Calculated properties

- P substituting for Cl in free-standing monolayer BiOCl: r2SCAN+rVV10 (remark: a shallow level, mostly set by the cell's size; depends on the cell's size; one charge is never the lowest in HSE06 (negative U); such values missed their lab check) (2+/+) double donor level above the valence band 2.78 eV, (2+/+) double donor level below the conduction band 0.42 eV, (+2/+1) charge transition level relative to the vacuum level -4.93 eV
- HfZrO4 (P21), K on Zr's site, an ordered alloy: r2SCAN with HSE06 band edges + a polaron self-interaction correction (remark: the host's gap may be too narrow; the carriers probably lie mostly on the host's atoms) (2-/3-) triple acceptor level above the valence band 1.67 eV, (2-/3-) triple acceptor level below the conduction band 4.03 eV
- HfO2 (Pca21), In on Hf's site, net spin 2 μB at charge +1 and 1 μB at charge 0: DFT (r2SCAN) (remark: the same atoms are lower as another defect; one charge would lose its carrier to a band; the host itself traps this carrier about as well; this method missed its lab check) (+/0) donor level above the valence band -0.11 eV, (+/0) donor level below the conduction band 5.05 eV
- 4H-SiC, Cl replacing C complexed with a F interstitial, at a hexagonal (h) C lattice site, total spin moment 1 μB in the +1 charge state and 0 μB in the 0 charge state: DD-r2SCAN (+/0) donor level above the valence band 2.70 eV, (+/0) donor level below the conduction band 0.80 eV